DFT results

## Fe1 Ru1 (space group P63/mmc, No. 194)
r2SCAN results
modulus of rigidity (G): 104 GPa
E: 271 GPa

## HgReCl6 (space group P3112)
r2SCAN+rVV10 results
modulus of rigidity (G): 6 GPa
E: 17 GPa